DFT (PBEsol) predicts that MnCo₇ in No. 123 (+4.5% uniaxial strain along [100]) (remark: doubtful) has a net magnetization of 1.47 μB/atom.
LAK gives MnZn₃ in No. 221 (remark: not the ground state) a net magnetization of 0.86 μB/atom.
DFT (LDA) gives Mn₂Al₂PbSi in No. 99 (spins alternating (100) planes) a net magnetization of 0.00 μB/atom.
DFT (LDA) predicts that Y₂MnAlO₆ in No. 123 (remark: doubtful) has a net magnetization of 0.22 μB/atom.
DFT (PBEsol) gives LaSb2NiO6 in R3 (at 7.5 GPa) a net magnetization of 0.20 μB/atom.
DFT (PBE) predicts that Fe₃ZnSi₆ in No. 166 has a net magnetization of 0.02 μB/atom.
DFT (PBEsol) predicts that CrTaC₂ in No. 123 has a net magnetization of 0.50 μB/atom.
DFT (LDA) gives MnCoPt₃Ni₃ in No. 115 (-2.25% biaxial strain in the (001) plane, other dimensions held) a net magnetization of 0.04 μB/atom.
DFT (PBE) predicts that TiCrSe₃ in No. 161 has a net magnetization of 0.46 μB/atom.
When BiFeO3 (perovskite) is measured, the saturation moment per atom is 0.01 μB (in a saturating field, 5 K, weak ferromagnetism of canted antiferromagnet, epitaxial film, SQUID magnetometry). SCAN predicts that rhombohedral bismuth ferrite (+2% uniaxial strain along [0001]) has a net magnetization of 0.00 μB/atom.
DFT (r2SCAN) gives AgFeCrF6 in P42nm a net magnetization of 0.78 μB/atom.
PW91 predicts that VAg₃ in No. 221 (-0.5% uniaxial strain along [111]) has a net magnetization of 0.87 μB/atom.